Formula & Space group & Functional & Result \\
\hline
Na₄AgI₅ & R-3m & PET-OMat-S (machine-learned potential) & elastic constant C44 8.25 GPa; Poisson's ratio (Hill average) 0.323; longitudinal speed of sound in a polycrystal 2.514 km/s; transverse speed of sound in a polycrystal 1.286 km/s; elastic Debye temperature 132.9 K \\
Rb₃KIn₄Sb₄H₄ & R3m & PET-OMat-S (machine-learned potential) & elastic constant C44 6.65 GPa; highest zone-centre vibration of the computed cell 1354 cm⁻¹; energy of mixing from KInSbH and RbInSbH in the R3m structure 0.251 meV/atom; Poisson's ratio (Hill average) 0.277; longitudinal speed of sound in a polycrystal 2.868 km/s; transverse speed of sound in a polycrystal 1.592 km/s \\
KNa₂LaI₆ & R3 & MACE-MPA-0 (machine-learned potential) & elastic constant C44 4.98 GPa; Poisson's ratio (Hill average) 0.334; longitudinal speed of sound in a polycrystal 2.218 km/s; transverse speed of sound in a polycrystal 1.107 km/s; elastic Debye temperature 104.0 K \\
MgLaAu₄Zn₂ & R-3m & PET-MAD-S 1.6 (machine-learned potential) & elastic constant C44 24.54 GPa; Poisson's ratio (Hill average) 0.373; longitudinal speed of sound in a polycrystal 3.140 km/s; transverse speed of sound in a polycrystal 1.415 km/s; elastic Debye temperature 176.5 K \\
HfIrSb & P-42m & PET-OMat-S (machine-learned potential) & elastic constant C44 63.39 GPa; Poisson's ratio (Hill average) 0.310; longitudinal speed of sound in a polycrystal 4.249 km/s; transverse speed of sound in a polycrystal 2.227 km/s; elastic Debye temperature 265.9 K \\
Sr₂CaAu₂ & P4/mbm & MACE-MPA-0 (machine-learned potential) & elastic constant C44 22.23 GPa; Poisson's ratio (Hill average) 0.302; longitudinal speed of sound in a polycrystal 2.765 km/s; transverse speed of sound in a polycrystal 1.472 km/s; elastic Debye temperature 155.1 K \\
CdHg₃S₂Te₂ & R3m & Stillinger-Weber (force field) & elastic constant C44 17.66 GPa; Poisson's ratio (Hill average) 0.341; longitudinal speed of sound in a polycrystal 3.204 km/s; transverse speed of sound in a polycrystal 1.574 km/s; elastic Debye temperature 171.1 K \\
CdAt₂ & R-3m & PET-MAD-S 1.6+D3(BJ) (machine-learned potential) & elastic constant C44 7.80 GPa; Poisson's ratio (Hill average) 0.292 \\
FeCo₄Ni₂ & R3m & MEAM (force field) & elastic constant C44 89.02 GPa; Poisson's ratio (Hill average) 0.319; longitudinal speed of sound in a polycrystal 6.268 km/s; transverse speed of sound in a polycrystal 3.234 km/s; elastic Debye temperature 482.5 K \\
BaCu2Si & P63/mmc & MACE-MPA-0 (machine-learned potential) & elastic constant C44 12.19 GPa; Poisson's ratio (Hill average) 0.275 \\
InGa4PSb4 & R3m & PET-OMat-S (machine-learned potential) & elastic constant C44 23.38 GPa; Poisson's ratio (Hill average) 0.265; Vickers hardness (empirical estimate) 3.764 GPa; longitudinal speed of sound in a polycrystal 3.892 km/s; transverse speed of sound in a polycrystal 2.202 km/s; elastic Debye temperature 236.1 K \\
Sc₈C₄N & R-3m & DFT (PBEsol) & elastic constant C44 55.13 GPa; Poisson's ratio (Hill average) 0.239 \\